1. 1T-HfTe₂, Cd_{Hf} defect, 1 in 9: HSE06+D3(BJ) substitution energy E_sub 3.26 eV
2. CdPd₂Ce₂, (100) slab, about 12 Å thick, with La for the outermost Ce: PBEsol electronic density of states near the Fermi level (within about 0.2 eV) 2.207 states/eV per atom, spin polarization ratio near the Fermi energy 43.85 %, maximum local spin moment 0.411 Bohr magnetons
3. hexagonal Co₃Si (space group P6₃/mmc, #194), Sn_{Co} defect, 1 in 18: r2SCAN substitution energy E_sub 1.99 eV
4. monoclinic In₆Mg₆Sr (space group C2/m, #12), neutral Vac_{Mg} defect (site 2 of 2), 26-atom cell, from the pure elements: PBEsol formation energy 0.69 eV
5. trigonal Al₆PAs₃Sb₂ (space group P3m1, #156), neutral Vac_{Al} defect (site 6 of 6), 48-atom cell: SOGGA (remark: doubtful: the moment doesn't fit the electron count, so bands are partly filled on this k-mesh) total magnetic moment per cell 0.519 Bohr magnetons, maximum local spin moment 0.034 Bohr magnetons
6. BiYO₂I₂, Te_{I} defect (next to 1 Bi, 4 I, 4 O and 4 Y) in a sheet, 1 in 8: HSE06 (remark: doubtful: the run may have ended in a false, metastable or unconverged electronic or spin state) WF 6.47 eV
7. monoclinic SnCdSiO₅ (space group C2/c, #15), neutral Si_{Sn} defect, 48-atom cell: DD-RSH-CAM calculated max. energy gap near EF 5.744 eV, calculated HOMO-LUMO gap 5.744 eV
8. orthorhombic Zn₅Pd₆Hf (space group Cmmm, #65): PET-OMat-S (machine-learned potential) (remark: without LO-TO splitting) highest phonon wavenumber at q = 0 (without LO–TO splitting) 186 cm^-1
9. ScIn2Al2N5 (space group Cm), neutral Sc-on-Al antisite (site 2 of 2), 30-atom cell, from the pure elements: HSE06 (remark: doubtful: it includes the strain energy of another functional's geometry) formation energy -1.86 eV
10. cubic GaCoRuTa (110) (space group F4̄3m, #216), 4.3 Å film: PBEsol total magnetic moment per atom 0.00 μB per atom
11. monoclinic Ag₂SiSe₃ (010) (space group P2₁/c, #14), 3.4 Å film: HSE06 ionization energy 6.07 eV
12. trigonal Ru₂Ba₃NaO₉ (space group P3̄m1, #164), Sr_{Ba} defect (site 1 of 2), 1 in 6: HSE06 substitution energy E_sub 0.11 eV
13. orthorhombic Ni₉Co₃Fe₂Mn₂ (space group Pmm2, #25): r2SCAN electronic density of states near the Fermi level (within about 0.4 eV) 0.559 states/eV per atom, spin polarization ratio near the Fermi energy -43.56 %, maximum local spin moment 3.551 Bohr magnetons
14. orthorhombic FeSN (space group Pmn2₁, #31): r2SCAN total magnetic moment per atom 0.30 μB per atom
15. half-Heusler IrTaGe: r²SCAN+D3(BJ) atomic volume 17.7 Å³ per atom
16. hexagonal Ir₃Ru (space group P6̄m2, #187), Pd_{Ir} defect (next to 12 Ir), 1 in 27: HSE06 electronic density of states near the Fermi level (within about 0.4 eV) 0.813 states/eV per atom
17. tetragonal Ga₂Mg₆Sr (space group P4/mmm, #123), neutral Vac_{Sr} defect, 36-atom cell: r²SCAN+D4 electronic density of states near the Fermi level (within about 0.4 eV) 0.405 states/eV per atom
18. A15 IrNb₃, Sb_{Ir} defect, 25% Sb: r²SCAN+SOC electronic density of states near the Fermi level (within about 0.4 eV) 0.880 states/eV per atom
19. rhombohedral CaSr₃N₂H₂ (space group R3̄m, #166): HSE06 electron effective mass 0.58 m_0
20. MgLaNi2Si2 (space group P-3m1), neutral Mg-on-La antisite, 24-atom cell: PBEsol electronic density of states near the Fermi level (within about 0.4 eV) 0.552 states/eV per atom
21. RbCsAu4AsP (space group F222): r2SCAN onset energy of strong light absorption (abs. coeff. 10/μm) 1.628 eV, reflectance R at λ = 589 nm 42.86 %, n(589 nm) 3.316, n(193 nm) 1.523, 193 nm extinction coefficient 1.116
22. tetragonal SnAu₂Ti (space group P4/mmm, #123), neutral Vac_{Au} defect, 32-atom cell: r2SCAN average nearest-neighbor outward relaxation at the defect site -0.049 Å, maximum change in position of a host atom 0.135 Å
23. CaCoNiGe2 (space group I-4m2), (100) surface, 7.9 Å film: optB88-vdW total magnetic moment per atom 0.08 μB per atom
24. orthorhombic Co₂IrCr (space group Cmcm, #63): PET-OMat-S (machine-learned potential) atomic volume 11.6 Å³ per atom